Calculated properties

CF2 adsorbed on chlorinated α-Al2O3(0001), with 5.1 terminal Cl and 5.1 bridging OH per nm², coverage 0.73 per nm², intact; r2SCAN+rVV10 (remark: at best metastable, as a reacted form is lower in r2SCAN+rVV10; a bond of the surface opens); surface preparation energy (distortion to the adsorption geometry) 3.14 eV; ΔE_def of the adsorbate 0.33 eV; adsorbate-surface interaction energy E_int at the adsorbed geometry -4.26 eV; dispersion component of the adsorption energy from the nonlocal correlation functional -0.27 eV; ΔZPVE upon adsorption 0.12 eV; highest harmonic vibrational frequency of the adsorbate 1203 cm⁻¹
CH4 adsorbed on bare tetragonal SrTiO3(001), SrO-ended, coverage 0.83 per nm², intact; r2SCAN+rVV10 (remark: the real surface's reconstruction is left out); surface preparation energy (distortion to the adsorption geometry) 0.00 eV; ΔE_def of the adsorbate 0.00 eV; adsorbate-surface interaction energy E_int at the adsorbed geometry -0.24 eV; dispersion component of the adsorption energy from the nonlocal correlation functional -0.11 eV; ΔZPVE upon adsorption 0.04 eV; highest harmonic vibrational frequency of the adsorbate 3135 cm⁻¹
HNMe2 adsorbed on β-Si3N4(0001) with 6.0 Cl and 6.0 NH per nm², coverage 0.67 per nm², intact; r2SCAN+rVV10; surface preparation energy (distortion to the adsorption geometry) 0.00 eV; ΔE_def of the adsorbate 0.00 eV; adsorbate-surface interaction energy E_int at the adsorbed geometry -0.30 eV; dispersion component of the adsorption energy from the nonlocal correlation functional -0.18 eV
EtSH adsorbed on Pt(111), with a quarter layer of O in fcc hollows (2×2), coverage 0.94 per nm², intact; r2SCAN+rVV10; surface preparation energy (distortion to the adsorption geometry) 0.14 eV; ΔE_def of the adsorbate 0.05 eV; adsorbate-surface interaction energy E_int at the adsorbed geometry -1.82 eV; dispersion component of the adsorption energy from the nonlocal correlation functional -0.44 eV
azabenzene on bare TaC(100), coverage 0.78 per nm², intact; r2SCAN+rVV10; surface preparation energy (distortion to the adsorption geometry) 0.16 eV; ΔE_def of the adsorbate 0.02 eV; adsorbate-surface interaction energy E_int at the adsorbed geometry -1.59 eV; dispersion component of the adsorption energy from the nonlocal correlation functional -0.36 eV
H2/H:4H-SiC(0001), with each top-layer Si bonded to a single H, coverage 1.02 per nm², intact; r2SCAN+rVV10; surface preparation energy (distortion to the adsorption geometry) 0.00 eV; ΔE_def of the adsorbate 0.00 eV; adsorbate-surface interaction energy E_int at the adsorbed geometry -0.02 eV; dispersion component of the adsorption energy from the nonlocal correlation functional -0.02 eV; ΔZPVE upon adsorption 0.02 eV; highest harmonic vibrational frequency of the adsorbate 4414 cm⁻¹
NH2 on GaN(10-10) with full OH coverage of the top Ga atoms and full H coverage of the top N atoms (one per atom), coverage 1.01 per nm², intact; r2SCAN+rVV10; surface preparation energy (distortion to the adsorption geometry) 0.13 eV; ΔE_def of the adsorbate 0.01 eV; adsorbate-surface interaction energy E_int at the adsorbed geometry -0.62 eV; dispersion component of the adsorption energy from the nonlocal correlation functional -0.12 eV; ΔZPVE upon adsorption 0.08 eV; highest harmonic vibrational frequency of the adsorbate 3417 cm⁻¹
hexafluoroacetylacetone (enol) adsorbed on a free monolayer of h-BN, coverage 0.74 per nm², intact; r2SCAN+rVV10; surface preparation energy (distortion to the adsorption geometry) 0.01 eV; ΔE_def of the adsorbate 0.03 eV; adsorbate-surface interaction energy E_int at the adsorbed geometry -0.64 eV; dispersion component of the adsorption energy from the nonlocal correlation functional -0.41 eV
MoCl5 over fluorinated m-HfO2(001) (7.6 F_br per nm²), coverage 0.95 per nm², intact; r2SCAN+rVV10 (remark: one of several forms of this termination; the surface is metastable, as it has a lower form); surface preparation energy (distortion to the adsorption geometry) 1.27 eV; ΔE_def of the adsorbate 1.86 eV; adsorbate-surface interaction energy E_int at the adsorbed geometry -4.91 eV; dispersion component of the adsorption energy from the nonlocal correlation functional -0.71 eV; ΔZPVE upon adsorption 0.04 eV; highest harmonic vibrational frequency of the adsorbate 408 cm⁻¹
Ru(EtCp)2 adsorbed on bare In0.5Ga0.5As(110), coverage 0.51 per nm², intact; r2SCAN+rVV10 (remark: the alloy is an ordered stand-in); surface preparation energy (distortion to the adsorption geometry) 0.07 eV; ΔE_def of the adsorbate 0.03 eV; adsorbate-surface interaction energy E_int at the adsorbed geometry -1.11 eV; dispersion component of the adsorption energy from the nonlocal correlation functional -0.58 eV
SiMe3Cl adsorbed on fluorinated hexagonal La2O3(0001), with 15.0 F per nm², coverage 0.83 per nm², intact; r2SCAN+rVV10 (remark: one of several forms of this termination; the surface is metastable, as it has a lower form); surface preparation energy (distortion to the adsorption geometry) 0.06 eV; ΔE_def of the adsorbate 0.05 eV; adsorbate-surface interaction energy E_int at the adsorbed geometry -0.80 eV; dispersion component of the adsorption energy from the nonlocal correlation functional -0.30 eV
CO/F-covered AlN(0001), 3 F per 4 top Al, coverage 1.00 per nm², intact; r2SCAN+rVV10 (remark: the slab has an unscreened polarization field; a bond of the surface opens); surface preparation energy (distortion to the adsorption geometry) 0.37 eV; ΔE_def of the adsorbate 0.01 eV; adsorbate-surface interaction energy E_int at the adsorbed geometry -1.54 eV; dispersion component of the adsorption energy from the nonlocal correlation functional -0.12 eV; ΔZPVE upon adsorption 0.07 eV; highest harmonic vibrational frequency of the adsorbate 2302 cm⁻¹
N2H4/Al(111), clean surface, coverage 0.91 per nm², intact; r2SCAN+rVV10; surface preparation energy (distortion to the adsorption geometry) 0.08 eV; ΔE_def of the adsorbate 0.13 eV; adsorbate-surface interaction energy E_int at the adsorbed geometry -1.14 eV; dispersion component of the adsorption energy from the nonlocal correlation functional -0.17 eV; ΔZPVE upon adsorption 0.06 eV; highest harmonic vibrational frequency of the adsorbate 3466 cm⁻¹
EtSH adsorbed on diamond(111), with one H on each top C atom, coverage 1.14 per nm², intact; r2SCAN+rVV10; surface preparation energy (distortion to the adsorption geometry) 0.00 eV; ΔE_def of the adsorbate 0.00 eV; adsorbate-surface interaction energy E_int at the adsorbed geometry -0.31 eV; dispersion component of the adsorption energy from the nonlocal correlation functional -0.23 eV
SiMe4 adsorbed on chlorinated rutile TiO2(110), with 2.6 terminal Cl and 2.6 bridging Cl per nm², coverage 0.87 per nm², intact; r2SCAN+rVV10 (remark: at best metastable, as a reacted form is lower in r2SCAN+rVV10); surface preparation energy (distortion to the adsorption geometry) 0.11 eV; ΔE_def of the adsorbate 0.08 eV; adsorbate-surface interaction energy E_int at the adsorbed geometry -0.83 eV; dispersion component of the adsorption energy from the nonlocal correlation functional -0.42 eV
HfCp(NMe2)3 adsorbed on bare θ-TaN(0001), ending in Ta, coverage 1.12 per nm², intact; r2SCAN+rVV10 (remark: partly dissociated, with a bond stretched by over 18%; the surface is metastable, as it has a lower form); surface preparation energy (distortion to the adsorption geometry) 0.42 eV; ΔE_def of the adsorbate 8.74 eV; adsorbate-surface interaction energy E_int at the adsorbed geometry -13.64 eV
SiMe3(NHSiMe3) adsorbed on bare rutile SnO2(110), coverage 0.78 per nm², intact; r2SCAN+rVV10 (remark: at best metastable, as a reacted form is lower in r2SCAN+rVV10); surface preparation energy (distortion to the adsorption geometry) 0.47 eV; ΔE_def of the adsorbate 0.92 eV; adsorbate-surface interaction energy E_int at the adsorbed geometry -3.64 eV; dispersion component of the adsorption energy from the nonlocal correlation functional -0.85 eV
RuCp2 adsorbed on bare monoclinic ZrO2(001), coverage 0.93 per nm², intact; r2SCAN+rVV10 (remark: the surface is metastable, as it has a lower form; a bond of the surface opens); surface preparation energy (distortion to the adsorption geometry) 0.48 eV; ΔE_def of the adsorbate 0.23 eV; adsorbate-surface interaction energy E_int at the adsorbed geometry -1.99 eV; dispersion component of the adsorption energy from the nonlocal correlation functional -0.67 eV
acetic acid adsorbed on fluorinated rutile GeO2(110), with 5.6 terminal F and 5.6 bridging F per nm², coverage 0.93 per nm², intact; r2SCAN+rVV10 (remark: at best metastable, as a reacted form is lower in r2SCAN+rVV10); surface preparation energy (distortion to the adsorption geometry) 0.03 eV; ΔE_def of the adsorbate 0.01 eV; adsorbate-surface interaction energy E_int at the adsorbed geometry -0.54 eV; dispersion component of the adsorption energy from the nonlocal correlation functional -0.17 eV